Computed values

r²SCAN+rVV10 predicts that C13H20ClN3O2 in P-1, no. 2 has a mean electron effective mass of 9.80 electron masses. r²SCAN+rVV10 predicts that CsRb2CaBr5 in Immm, no. 71 has a mean electron effective mass of 0.42 electron masses. r²SCAN+rVV10 predicts that Fr2KBr3 in P-3m1, no. 164 has a mean electron effective mass of 0.36 electron masses. r²SCAN gives Y2IrO6 in P21/c, no. 14 a mean electron effective mass of 3.20 electron masses. r²SCAN+rVV10 predicts that C24H26Cr in P-1, no. 2 has a mean electron effective mass of 31.00 electron masses. r²SCAN+rVV10 gives Ba2BiPaS6 in C2/m, no. 12 a mean electron effective mass of 8.60 electron masses. r²SCAN+rVV10 gives C26H12N4S2 in P-1, no. 2 a mean electron effective mass of 2.20 electron masses. r²SCAN gives Ta2O5 in C2, no. 5 a mean electron effective mass of 1.20 electron masses. r²SCAN predicts that MgTiIrIn in F-43m has a mean electron effective mass of 2.40 electron masses. r²SCAN+U+rVV10 gives C12H18Fe3N4O18 in P-1, no. 2 a mean electron effective mass of 5.20 electron masses. r²SCAN predicts that Li2ReCl6 in Pnnm, no. 58 has a mean electron effective mass of 12.00 electron masses. r²SCAN+rVV10 gives antifluorite K2Se a mean electron effective mass of 0.34 electron masses.